Simulation summary

compound, symmetry, case, functional, remark, result
"(0001) face of wurtzite-structure ZnO after hydroxylation, carrying 5.6 OH bridges per nm²", -, "surface Zn atom (bonded to 3 O, and to C and Zn of the adsorbate; 1.2 Å below the adsorbate-free surface's top heavy atom) beside intact adsorbed ZnEt2, coverage 0.92 per nm²", r2SCAN ΔSCF on r2SCAN+rVV10 geometries, "its lab check passed, but had no case like this; the slab has an unscreened polarization field; at best metastable, as a reacted form is lower; a bond of the surface opens", final-state component of the Zn 2p3/2 CLS (referenced to the substrate line) -0.11 eV
H elimination from cyclo[C(CH3)CH2CH2CHCH]* giving MeCpH* + H* on Rh(100), -, MeCpH: 1-methylcyclopentadiene, harmonic transition-state theory on RPBE//rev-vdW-DF2, -, "log10 of the rate constant of the forward reaction in s⁻¹ at 200 °C 10.1; log10 of the rate constant of the forward reaction in s⁻¹ at 300 °C 10.5; log10 of the rate constant of the forward reaction in s⁻¹ at 400 °C 10.8; log10 of the reverse rate constant in s⁻¹ at 300 °C, per site at unit coverages 6.9"
Si0.5Ge0.5(100)-(2 × 1) with singly H-capped dimer atoms and 3.3 × 10¹⁴ cm⁻² of added O, -, "recoil ejection of SiO from the surface, kick along the outward normal to the group SiO as a whole with ligands that it shared with its neighbours, which has 3 Si-Ge and 1 O-Si bonds to the surface and whose Si lies 3.54 Å below the highest atom, 1.22 nm² cell at 0 K, one trajectory after a recoil of 14.81 eV", r2SCAN molecular dynamics, -, z(6.86 fs) − z(0) for SiO 0.53 Å; z(14.94 fs) − z(0) for SiO 1.04 Å; z(23.72 fs) − z(0) for SiO 1.52 Å; z(34.13 fs) − z(0) for SiO 2.02 Å; z(46.13 fs) − z(0) for SiO 2.56 Å; z(56.53 fs) − z(0) for SiO 3.01 Å
hydrogenated a-Si containing 10 atomic percent hydrogen (represented by H12Si108), -, "reaction Si-H + H2S → Si-SH + H2 of one molecule with one Si-H bond, at one 1.5 Å bond picked as typical, with the attacked Si bonded to 1 H and 3 Si, and the leaving H to 1 Si", r2SCAN on r2SCAN+rVV10 geometries, "barely checked against measurements; a learned potential made the glass; some cells of the glass have a lower form; probably about 0.2 eV too low, to judge by coupled cluster on molecules", E_TS (vs. free gas + empty glass) 2.23 eV
Ga on Si's site near the interface of Si3N4 on the polar faces of Al0.25Ga0.75N, -, "5.6 Å into the amorphous Si3N4 from interface 1, the metal face, (0001), of Al0.25Ga0.75N against Si3N4, at a site bonded to 4 N", HISS, one site in one model; includes a wider rearrangement of the stack; involves a charge at which the stack's own anions bond to each other; the same calculation in HSE06 missed its lab check, +1/0 trap level above the Al0.25Ga0.75N valence band edge 1.46 eV
α-cristobalite SiO2(101) surface with 4.9 single silanol groups per nm², -, "surface O atom (bonded to Si, and to Zr of the adsorbate; 0.2 Å above the adsorbate-free surface's top heavy atom) beside the adsorbed product of the step O-Zr(MeCp)2(OMe)* + O3 → O-Zr(MeCp)(OMe)(MeCpO3)* (earlier: Zr(MeCp)2Me(OMe) binds at O-H and loses Me as CH4), coverage 0.61 per nm²", r2SCAN on r2SCAN+rVV10 geometries, the product may have lower forms, net Bader charge of the oxygen atom in the ground state -1.46 e; Bader charge of O with the core hole (hole charge included) -0.83 e
Ir(111) (clean), -, "band of the twist of NH2 bonded to two Ir (the lower in wavenumber of 2 such; one mode per cell) at the reacting site after the step N2H4 → NH2* + NH2* (N2H4 dissociates at its N-N bond), 1.0 nm² cell", GGA-PBEsol, such values missed their lab check in r2SCAN+rVV10; the product may have lower forms, harm. freq. 763 cm-1
3C-SiC, F-43m, "Mn on Si's site, 3C polytype, charge 0, spin 3/2, about Cs symmetry", DD-PBE0 on HSE06 geometries, -, combined contribution of all carbon atoms to the net spin magnetisation -0.31 electrons; combined contribution of all manganese atoms to the net spin magnetisation 3.11 electrons; combined contribution of all silicon atoms to the net spin magnetisation 0.20 electrons